Computed values

Na2CrF4 (P21/c), (010) surface, 18.7 Å film / SCAN+rVV10 / ionisation energy 2.8 eV
Bi1 Sb1 Sn2 Te5(010) (Cm), 12.4 Å thick film / rSCAN / ionisation energy 4.6 eV
InAlSe2 (P-1), (010) surface, 15.1 Å film / DFT-r2SCAN / ionisation energy 5.2 eV
MgSeO4 (I-4), (100) surface, 10.8 Å film / DFT-PBEsol / ionisation energy 8.5 eV
Ba1 C2 F2 O6 Pb2 (R-3m), 2D sheet, 3 layers thick / BEEF-vdW / ionisation energy 5.5 eV
ScInSe2 (R3m), (11-20) surface, 9.6 Å film / MVS / ionisation energy 5.0 eV
gamma-MnO2 (C2/m), (001) surface, 19.6 Å film / HISS (remark: not the ground state) / ionisation energy 9.3 eV
MgAu2F8 (magnesium gold fluoride) (C2/m), 2D sheet, thickness 1 layer / rVV10 / ionisation energy 8.3 eV
YSeF (P4/nmm), (100) surface, 11.5 Å film / HSEsol / ionisation energy 5.9 eV
double perovskite Sc2MnNiO6(010), 5.3 Å thick film / DFT-PBEsol (remark: not the ground state) / ionisation energy 5.1 eV
HfGeO4 (P-421m), (100) surface, 9.2 Å film / DFT (LDA) / ionisation energy 7.5 eV
Cd1 Ge1 K2 Se4(100) (I-4), 11.3 Å thick film / r2SCAN+rVV10 / ionisation energy 5.7 eV